r2SCAN predicts that Rh5ZnGa6 (space group Immm) has a colour parameter L* of 74, an a* of 0.00, a CIE 1976 b* coordinate of -3 and a metric chroma C*_ab of 3.
r2SCAN gives Sc5Hf5Sn6 (space group Amm2) a total DOS at the Fermi energy calculated with SOC of 0.49 per eV per atom.
r2SCAN+U gives SrCr2(P2O7)2 (space group P-1) a DOS effective mass m_d* of the conduction band of 1.8 m_0, an electron effective density of states (Nc) at 300 K of 5.9e+19 cm⁻³, a separation between the lowest conduction band and the next one of the same spin of 0.36 eV, an opposite-spin CB edge relative to the overall CB minimum of 1.07 eV, a hole effective mass of 3.5 m_0 and a hole density-of-states effective mass of 3.8 m_0.
r2SCAN predicts that AgMg2GaS4 (space group I-42m) has a compression modulus of 63 GPa.
r2SCAN+rVV10 gives Ca3Bi2 (space group P-3m1) a ratio of bulk modulus to shear modulus of 2.26, a longitudinal wave velocity of 3.03 km s⁻¹, a speed of sound (transverse waves) of 1.60 km s⁻¹, an average speed of sound of 1.78 km s⁻¹, a Debye temperature θ_D of 162 K and a glass limit of κ_lat of 0.32 W m⁻¹ K⁻¹.
r2SCAN+rVV10 gives 6R-PbI2 (space group R-3m) an elastic tensor component C11 of 25.7 GPa, an elastic tensor component C12 of 10.5 GPa, an elastic tensor component C13 of 9.4 GPa, an elastic tensor component C33 of 19.3 GPa, an elastic tensor component C44 of 5.7 GPa and an elastic tensor component C14 of -0.3 GPa.
r2SCAN+U+rVV10 gives Co5(TeO3)4Br2 (space group C2/c) a Co spin moment magnitude (with SOC) of 2.57 μB.
r2SCAN+U predicts that Sr2CoO2Cl2 (space group I4/mmm) has a Cl-site V_zz of 1.43 ×10²¹ V/m², an asymmetry parameter η of the Cl EFG tensor of 0.00, a magnitude of e²qQ/h at the Cl site of 2.82 MHz and a maximum chlorine nuclear quadrupole resonance (NQR) frequency of 1.41 MHz.
r2SCAN gives SrYb(CN2)Cl2 (space group Cm) a formation energy from the elements of -1.75 eV/atom.
r2SCAN+rVV10 gives Bi(TeO3)I (space group P21/c) an energy above the convex hull of 0.0 meV atom⁻¹, an atomization energy per atom of 3.62 eV/atom, a density ρ of 6.81 g/cc and a ΔH_f (incl. SOC) of -1.024 eV/atom.
r2SCAN+rVV10 shifted to the HSE06 gap predicts that BaAgTeCl (space group P4/nmm) has a refractive index in the long-wavelength limit of 2.47, an optical permittivity ε_opt of 6.08, an index of refraction at 589 nm of 2.68, a Δn (long-wavelength limit) of 0.143, a birefringence Δn at 589 nm of 0.217 and a direct optical absorption onset E_onset at 1 μm⁻¹ of 2.79 eV.
r2SCAN gives EuPd2P2 (space group I4/mmm) a σ_abs/V for a small spherical nanoparticle in water at λ = 400–700 nm of 19 μm²/μm³ and a σ_abs/V for a small spherical nanoparticle in water at λ = 700–1350 nm of 10 μm²/μm³.
r2SCAN+rVV10 predicts that C10H18N2O6 (space group P21) has an atomic volume of 8.1 Å³ per atom.
r2SCAN predicts that double perovskite Sr2DyNbO6 has an elastic tensor component C46 of 6.6 GPa.
r2SCAN gives RhIrO4 (space group Cmmm) a total magnetic moment per atom of 0.00 Bohr magnetons per atom.
r2SCAN predicts that Li2Cu2HfS4 (space group C2/m) has a Cu 3d electron count per atom (filled states) of 9.7, an occupied Cu 3d band center relative to the valence band maximum of -2.36 eV, a Hf 5d electron count per atom (filled states) of 2.8, a S 3p electron count per atom (filled states) of 4.9 and an occupied S 3p band center relative to the valence band maximum of -3.79 eV.
r2SCAN+rVV10 gives Y6AlTe5 (space group C2/m) an atomic volume of 28.9 Å³ per atom.
r2SCAN+rVV10 predicts that Na2CdSnS4 (space group I-4) has a magnitude of e²qQ/h at the S site of 21.2 MHz and a maximum sulfur nuclear quadrupole resonance (NQR) frequency of 11.1 MHz.
r2SCAN gives CsRbGa2As2O7 (space group Imm2) an As-site V_zz of -24.3 ×10²¹ V/m², an asymmetry parameter η of the As EFG tensor of 0.06, a magnitude of e²qQ/h at the As site of 183 MHz and a maximum arsenic nuclear quadrupole resonance (NQR) frequency of 91.4 MHz.
r2SCAN gives Na4MnPu3S8 (space group R-3m) an average volume of sodium atoms by Bader partitioning of 9.4 Å3, an average volume of manganese atoms by Bader partitioning of 12.5 Å3, an average volume of plutonium atoms by Bader partitioning of 19.6 Å3 and an average volume of sulfur atoms by Bader partitioning of 31.6 Å3.
r2SCAN predicts that TlRu(HF2)F4 (space group P1) has a H 1s electron count per atom (filled states) of 0.3, an occupied H 1s band center relative to the valence band maximum of -9.55 eV, a F 2p electron count per atom (filled states) of 5.5 and an occupied F 2p band center relative to the valence band maximum of -4.79 eV.
r2SCAN predicts that Dy2Co2Al (space group Immm) has a magnitude of e²qQ/h at the Al site of 8.67 MHz and a maximum aluminum nuclear quadrupole resonance (NQR) frequency of 2.38 MHz.
r2SCAN predicts that Ca2Ni7P4 (space group Pmn21) has a ρλ along the worst axis of 53.8 ×10⁻¹⁶ Ω m².
r2SCAN+U+rVV10 shifted to the HSE06 gap predicts that NiHCl4 (space group P-1) has a refractive index for 589 nm light polarised at an angle of 36° to the b-axis of 1.77, a n(589 nm) at 40° from the a axis of 1.81 and a refractive index at 589 nm approximately along c* of 2.43.
r2SCAN predicts that CsBaSiO3(OH) (space group P21) has a Si-site V_zz of 3.21 ×10²¹ V/m² and an asymmetry parameter η of the Si EFG tensor of 0.39.
r2SCAN+rVV10 predicts that C12H12N2OS (space group P21) has an energy separation between the two highest valence bands of 0.00 eV.
r2SCAN+SOC gives IrAs3 (space group Im-3) a spin-splitting energy ΔE (VB) of 0.00 meV, a spin-splitting parameter α of the valence band of 0.00 eV Å, a conduction-band spin-orbit splitting Δ_SO of 0.17 eV, a SOC-induced conduction-band spin splitting of 0.00 meV and a linear spin-splitting coefficient of the conduction band of 0.00 eV Å.
r2SCAN gives K4ReO5 (space group I4) a DOS effective mass m_d* of the conduction band of 11 m_0, an electron effective density of states (Nc) at 300 K of 9.7e+20 cm⁻³, a separation between the lowest conduction band and the next one of the same spin of 0.00 eV, an opposite-spin CB edge relative to the overall CB minimum of 0.23 eV, a hole effective mass of 18 m_0 and a hole density-of-states effective mass of 7.8 m_0.
r2SCAN predicts that CaRh6Sb4 (space group P-6m2) has an interband contribution to ε_2 at 3 eV of 12 and an interband contribution to ε_2 at 5 eV of 7.9.
r2SCAN predicts that La3RuPt (space group P21/c) has a Pt 5d electron count per atom (filled states) of 8.9 and a DOS-weighted average of E − E_F over occupied Pt 5d states of -3.46 eV.
r2SCAN predicts that Y4Pd2Cu (space group R-3m) has a ρλ along the worst axis of 17.6 ×10⁻¹⁶ Ω m².
r2SCAN predicts that Ba5Zn (space group C2/m) has a N_5d(E_F) of Ba in states/(eV·Ba atom) of 0.95 and a N_3d(E_F) of Zn in states/(eV·Zn atom) of 0.007.